With r2SCAN, we obtain for Ta4Nb4MnFe [Cmmm] (+2.4% uniaxial strain along [010], other dimensions held) a density of states N(E) averaged over approximately EF ± 0.2 eV of 0.696 states/eV per atom and a tension-positive uniaxial stress of 6.726 GPa. With r2SCAN, we obtain for LuAu4In [Cmmm] a density of states N(E) averaged over approximately EF ± 0.2 eV of 0.316 states/eV per atom, an unscreened plasma energy averaged over polarisation directions of 5.386 eV and a product of resistivity and electron mean free path, averaged over directions of 14.32 10⁻¹⁶ Ω m². With r2SCAN, we obtain for CoMo3 [Immm] a density of states N(E) averaged over approximately EF ± 0.2 eV of 0.746 states/eV per atom, a mean carrier speed at the Fermi energy of 4.564 10⁵ m/s, a spin polarization near the Fermi level of 6.64 % and a maximum atom-resolved spin moment of 1.852 μ_B. Calculations on InGaAsBi [P-4m2] with PBEsol+D3 yield a density of states N(E) averaged over approximately EF ± 0.2 eV of 0.069 states/eV per atom. With r2SCAN, we obtain for RuCuAl2 [R3m] (on the lattice of AgCuAl2) a density of states N(E) averaged over approximately EF ± 0.2 eV of 0.477 states/eV per atom, an unscreened plasma energy averaged over polarisation directions of 5.123 eV, a ħω_p,ab of 4.081 eV, an unscreened plasma frequency along c of 6.740 eV, a product of resistivity and electron mean free path, averaged over directions of 13.05 10⁻¹⁶ Ω m² and a resistivity–mean free path product in the basal plane of 17.08 10⁻¹⁶ Ω m². Calculations on Hf3S2Se3Te [P3m1] with PBEsol yield a density of states N(E) averaged over approximately EF ± 0.2 eV of 0.185 states/eV per atom. Calculations on ZrTa3Al2 [Fmm2] (on the lattice of ZrTa3Ga2) with PBEsol yield a density of states N(E) averaged over approximately EF ± 0.2 eV of 0.466 states/eV per atom, an unscreened plasma energy averaged over polarisation directions of 2.895 eV and a product of resistivity and electron mean free path, averaged over directions of 21.71 10⁻¹⁶ Ω m². With AM05, we obtain for Y2IrNi3 [R-3m] a density of states N(E) averaged over approximately EF ± 0.2 eV of 0.906 states/eV per atom. With r2SCAN, we obtain for NbVCN [P-6m2] a density of states N(E) averaged over approximately EF ± 0.2 eV of 0.471 states/eV per atom, a spin polarization near the Fermi level of 17.87 % and a maximum atom-resolved spin moment of 0.703 μ_B. With r2SCAN, we obtain for Ti2PtAl3 [Cmmm] a density of states N(E) averaged over approximately EF ± 0.2 eV of 0.602 states/eV per atom. With r2SCAN, we obtain for TiRhPtAu [Pmmm] (remark: doubtful: the average over energy may be far from the value at the Fermi level itself, and can even change the other way) a density of states N(E) averaged over approximately EF ± 0.2 eV of 0.343 states/eV per atom. Calculations on ScTe [P63/mmc] (-0.8% biaxial strain in the (0001) plane) with TM yield a density of states N(E) averaged over approximately EF ± 0.2 eV of 0.547 states/eV per atom, a strain energy Es of 0.663 meV per atom and an average in-plane normal stress (+ tensile, − compressive) of -0.519 GPa. Calculations on MoSiC2 [P6_3mc] with SCAN yield a density of states N(E) averaged over approximately EF ± 0.2 eV of 0.314 states/eV per atom. With PBEsol, we obtain for HfTiMnCo [P4mm] a density of states N(E) averaged over approximately EF ± 0.2 eV of 0.582 states/eV per atom, a mean carrier speed at the Fermi energy of 2.715 10⁵ m/s, a G_VRH of 73.59 GPa, a VRH-averaged elastic modulus E of 195.3 GPa, an elastic constant C11 of 335.1 GPa and an elastic constant C12 of 117.9 GPa. Calculations on Co2PdPt5 [I4/mmm] (+1.2% uniaxial strain along [001]) with HISS yield a density of states N(E) averaged over approximately EF ± 0.2 eV of 0.432 states/eV per atom, a spin polarization near the Fermi level of -24.44 %, a maximum atom-resolved spin moment of 2.582 μ_B and a tension-positive uniaxial stress of 1.954 GPa. Calculations on ZrCuSi2 [P4/nmm] with mBEEF yield a density of states N(E) averaged over approximately EF ± 0.2 eV of 0.395 states/eV per atom. Calculations on Ta2Rh2In [I4/mmm] with HSE06 yield a density of states N(E) averaged over approximately EF ± 0.2 eV of 0.419 states/eV per atom. With rev-vdW-DF2, we obtain for TaNi3 [Pm-3m] a density of states N(E) averaged over approximately EF ± 0.2 eV of 2.052 states/eV per atom and a mean carrier speed at the Fermi energy of 1.347 10⁵ m/s. With PBEsol, we obtain for CrMo4 [R-3m] a density of states N(E) averaged over approximately EF ± 0.2 eV of 0.676 states/eV per atom. With PBEsol, we obtain for HfV2Mo3 [Cmmm] a density of states N(E) averaged over approximately EF ± 0.2 eV of 1.028 states/eV per atom, a G_VRH of 54.38 GPa, a VRH-averaged elastic modulus E of 150.1 GPa, an unscreened plasma energy averaged over polarisation directions of 6.869 eV, a product of resistivity and electron mean free path, averaged over directions of 6.089 10⁻¹⁶ Ω m² and a Poisson's ratio (Voigt–Reuss–Hill average) of 0.380. With HSE12s, we obtain for HfPtNi2 [P4/mmm] a density of states N(E) averaged over approximately EF ± 0.2 eV of 0.221 states/eV per atom and a mean carrier speed at the Fermi energy of 3.412 10⁵ m/s. Calculations on WReS3Se [P3m1] with vdW-DF-cx yield a density of states N(E) averaged over approximately EF ± 0.2 eV of 0.478 states/eV per atom. Calculations on AgIn [P21/m] with MS-PBEl yield a density of states N(E) averaged over approximately EF ± 0.2 eV of 0.289 states/eV per atom and a mean carrier speed at the Fermi energy of 10.86 10⁵ m/s. Calculations on dizirconium silicide (Zr2Si) [P-62m] with LDA yield a density of states N(E) averaged over approximately EF ± 0.2 eV of 0.807 states/eV per atom.